First-principles data

At the CHGNet 0.3.0 (machine-learned potential) level, a nanosheet of Hf₂Zr₂Se₄Te₃S (uniaxial ε = -1% along the shortest lattice translation) shows a strain energy Es of 0.248 meV per atom and a σ2D (uniaxial, tensile positive) of -0.186 N/m. According to PET-OMAD-S (machine-learned potential), MgZn₃S₃Se (No. 160) (+1.5% [11̄00] uniaxial strain) has a strain energy Es of 1.081 meV per atom and a longitudinal stress in uniaxial tension (+) or compression (−) of 1.138 GPa. According to PET-OMat-S (machine-learned potential), a sheet of WSSe (-0.75% uniaxial strain along a shortest lattice vector) has a strain energy Es of 0.627 meV per atom and a σ2D (uniaxial, tensile positive) of -0.898 N/m. According to LDA, Mg7La (P4/mmm) (+2% biaxial strain in the (001) plane, other dimensions held) (remark: doubtful: it includes the strain energy of another functional's geometry) has a strain energy Es of 13.42 meV per atom. According to Stillinger-Weber (force field), wurtzite GaN (P63mc) (+2% uniaxial strain along [1-100]) has a strain energy Es of 4.007 meV per atom and a longitudinal stress in uniaxial tension (+) or compression (−) of 5.682 GPa. According to MACE-MPA-0 (machine-learned potential), CaMnAsBi (I4/mmm) (+3% biaxial strain in the (001) plane) has a strain energy Es of 11.26 meV per atom and a mean biaxial stress (tension positive) of 2.243 GPa. At the PET-MAD-S 1.6 (machine-learned potential) level, Hf3MoN4 (Pmn21) (+0.8% uniaxial strain along [001]) shows a strain energy Es of 0.950 meV per atom and a longitudinal stress in uniaxial tension (+) or compression (−) of 3.494 GPa. According to MEAM (force field), MnFe₄Co₃ (No. 35) (+1.5% equibiaxial strain in (001), other strain components zero) has a strain energy Es of 6.612 meV per atom and a mean biaxial stress (tension positive) of 5.897 GPa. At the MACE-MPA-0 (machine-learned potential) level, SnSiGeO₆ (No. 1) ((010)-plane biaxial strain: +2.4%) shows a strain energy Es of 3.271 meV per atom and a mean biaxial stress (tension positive) of 1.411 GPa. According to SevenNet-l3i5+D3(BJ) (machine-learned potential), PbSiP₂ (No. 156) ((0001)-plane biaxial strain: +0.8%) has a strain energy Es of 0.712 meV per atom and a mean biaxial stress (tension positive) of 0.573 GPa. According to EAM (force field), Au₅Ag (No. 10) (+2.4% equibiaxial strain in (001), other strain components zero) has a strain energy Es of 18.50 meV per atom and a mean biaxial stress (tension positive) of 6.717 GPa. At the PET-MAD-S 1.6 (machine-learned potential) level, Cd₂HgSeTe₂ (No. 156) ((0001)-plane biaxial strain: +1.5%) shows a strain energy Es of 3.002 meV per atom and a mean biaxial stress (tension positive) of 0.968 GPa.